{"formula": "w-Zn0.67Mg0.33O with 4.17% La and 2.08% compensating vacancies on the cation sublattice", "case": "stress-free, one quasi-random Zn29Mg16La2O48 cell", "xc": "r2SCAN+rVV10", "effective coordination number of O": 3.8, "mean bond length of O [Å]": 1.976}
{"formula": "monoclinic (P21/c) Hf0.25Zr0.75O2 with Ba on 3.12% of the cation sites and compensating vacancies on 1.56% of the O sites", "case": "stress-free, one quasi-random Zr24Hf7BaO63 cell", "xc": "r2SCAN+rVV10", "effective coordination number of O": 3.4, "mean bond length of O [Å]": 2.138}
{"formula": "polar o-HfO2 co-doped on the cation sublattice with Sr (6.25%) and Mo (6.25%)", "case": "stress-free, one quasi-random Hf28Sr2Mo2O64 cell", "xc": "r2SCAN+rVV10", "effective coordination number of O": 3.2, "mean bond length of O [Å]": 2.113}
{"formula": "cation-deficient rocksalt Zn0.67Mg0.33O with 12.5% Al and 6.25% compensating vacancies on the cation sublattice", "case": "stress-free, one quasi-random Zn23Mg16Al6O48 cell", "xc": "r2SCAN+rVV10", "effective coordination number of O": 5.2, "mean bond length of O [Å]": 2.061}
{"formula": "antipolar orthorhombic (Pbca) Hf0.5Zr0.5O2 with Sr on 3.12% of the cation sites and compensating vacancies on 1.56% of the O sites", "case": "clamped to the polar phase's (001) plane at 0% biaxial strain, in its own lowest orientation, one quasi-random Zr16Hf15SrO63 cell", "xc": "r2SCAN+rVV10", "effective coordination number of O": 3.4, "mean bond length of O [Å]": 2.140}
{"formula": "Zn/W co-doped tetragonal ZrO2 (P42/nmc) with 6.25% Zn and 6.25% W on the cation sites", "case": "stress-free, one quasi-random Zr28Zn2W2O64 cell", "xc": "r2SCAN+rVV10", "effective coordination number of O": 3.0, "mean bond length of O [Å]": 2.106}
{"formula": "layered hexagonal (held flat) AlN with Ca on 2.08% of the cation sites and O on 2.08% of the anion sites", "case": "stress-free, one quasi-random Al47CaN47O cell", "xc": "r2SCAN+rVV10", "effective coordination number of O": 3.2, "mean bond length of O [Å]": 1.901}
{"formula": "halite-type Zn0.67Mg0.33O with beryllium replacing 4.17% of the host cations", "case": "stress-free, one quasi-random Zn30Mg16Be2O48 cell", "xc": "r2SCAN+rVV10", "effective coordination number of O": 5.3, "mean bond length of O [Å]": 2.056}
{"formula": "Gd-substituted m-phase Hf0.75Zr0.25O2 (P21/c) with a Gd cation fraction of 12.5% and a compensating O-vacancy fraction of 3.12%", "case": "stress-free, one quasi-random Hf21Zr7Gd4O62 cell", "xc": "r2SCAN+rVV10", "effective coordination number of O": 3.4, "mean bond length of O [Å]": 2.139}
{"formula": "zinc blende ZnO with Li on 4.17% of the cation sites and B on 4.17% of the cation sites", "case": "stress-free, one quasi-random Zn44Li2B2O48 cell", "xc": "r2SCAN+rVV10", "effective coordination number of O": 3.5, "mean bond length of O [Å]": 1.882}
{"formula": "Na/Al co-doped rocksalt ZnO with 4.17% Na and 4.17% Al on the cation sites", "case": "stress-free, one quasi-random Zn44Na2Al2O48 cell", "xc": "r2SCAN+rVV10", "effective coordination number of O": 5.8, "mean bond length of O [Å]": 2.115}
{"formula": "antipolar Pbca phase of Hf0.5Zr0.5O2 with Y substituted on 12.5% of the cation sites and 3.12% of the O sites vacant for charge compensation", "case": "clamped to the polar phase's (001) plane at 0% biaxial strain, in its own lowest orientation, one quasi-random Hf14Zr14Y4O62 cell", "xc": "r2SCAN+rVV10", "effective coordination number of O": 3.4, "mean bond length of O [Å]": 2.146}
{"formula": "monoclinic P21/c HfO2 co-doped with La (3.12%) and P (3.12%) on the cation sublattice", "case": "stress-free, one quasi-random Hf30LaPO64 cell", "xc": "r2SCAN+rVV10", "effective coordination number of O": 3.2, "mean bond length of O [Å]": 2.087}
{"formula": "zinc blende ZnO with Na on 16.7% of the cation sites and In on 16.7% of the cation sites", "case": "stress-free, one quasi-random Zn32Na8In8O48 cell", "xc": "r2SCAN+rVV10", "effective coordination number of O": 3.7, "mean bond length of O [Å]": 2.006}